Calculated properties

rock-salt yttrium nitride, platinum replacing yttrium (Pt_{Y}), sublattice concentration 1/16 by WC (remark: doubtful) → net spin magnetisation per cell 0.410 Bohr magnetons, maximum atom-resolved spin moment 0.205 Bohr magnetons
CdSnGe2O7 in Imma, neutral O vacancy (site 1 of 4), 44-atom cell, from the pure elements by BLYP (remark: doubtful: it includes the strain energy of another functional's geometry) → energy of formation 2.9 eV
CaAg6In6 in No. 12, cadmium replacing silver (Cd_{Ag}) (site 1 of 2), sublattice concentration 1/12 by optB88-vdW → density of electronic states g(E) within roughly 0.4 eV on either side of the Fermi level 0.339 states/eV per atom
TaMoN2 in No. 3 by r²SCAN → density of electronic states g(E) within roughly 0.4 eV on either side of the Fermi level 0.380 states/eV per atom, Hill shear modulus 198.7 GPa, Hill-averaged Young's modulus 503.4 GPa, Hill-averaged Poisson ratio 0.267, speed of sound (longitudinal, polycrystalline) 7.174 km s⁻¹, transverse wave speed c_T in a polycrystalline solid 4.047 km s⁻¹
okayamalite (Ca2B2SiO7), (100) face, 7.1 Å thick film by HSE → IP 6.9 eV
ordered HfS1.5Te0.5, antimony replacing tellurium (Sb_{Te}) in a sheet, sublattice concentration 1/6 by HSE (remark: doubtful: it includes the strain energy of another functional's geometry) → ΔE_sub 1.8 eV
Sc2GaF9 in No. 164 by GGA-PBEsol (remark: doubtful: two programs disagree under PBEsol) → electron effective mass m* 3.96 m_e
InSb5Te9 in No. 156, silicon replacing antimony (Si_{Sb}) (site 4 of 5), dopant: Si, 6.67% by r²SCAN (remark: doubtful: the moment doesn't fit the electron count, so bands are partly filled on this k-mesh) → calculated highest occupied to lowest unoccupied eigenvalue gap 0.000 eV
YNiCu in No. 51, (100) face, 10.0 Å thick film by HSE (remark: doubtful: it includes the strain energy of another functional's geometry) → surface energy per unit area 1.3 J/m²
ordered ZnSe0.4Te0.6 in No. 44, neutral zinc vacancy defect (v_{Zn}) (next to 3 Se and 1 Te), 30-site supercell, all Δμ = 0 relative to the elemental phases by r2SCAN+SOC (remark: doubtful: it includes the strain energy of another functional's geometry) → energy of formation 2.8 eV
ordered Ba0.75Ca0.25 in No. 123 by SG4 → density of electronic states g(E) within roughly 0.4 eV on either side of the Fermi level 1.532 states/eV per atom
LaY4Al5 in No. 123, (101) face, 10.6 Å thick film by r2SCAN+SOC → calculated band-gap energy 0.0 eV
BaSrGe3 in C2/c, Al substituting for Ge (site 2 of 3), 1 in 18 by rev-vdW-DF2 (remark: doubtful: it includes the strain energy of another functional's geometry) → ΔE_sub 0.1 eV
SmOF (samarium oxyfluoride) in No. 62, (010) face, 7.4 Å thick film by GGA-PBEsol → maximum atom-resolved spin moment 4.936 Bohr magnetons
ZnP2O4H4 in No. 51, neutral phosphorus self-interstitial (P_{i}), 44-site supercell, all Δμ = 0 relative to the elemental phases by optB86b-vdW (remark: doubtful: it includes the strain energy of another functional's geometry) → energy of formation 1.5 eV
SnPtS2Se2 in No. 5, antimony replacing tin (Sb_{Sn}), sublattice concentration 1/4 by HSE → calculated highest occupied to lowest unoccupied eigenvalue gap 0.000 eV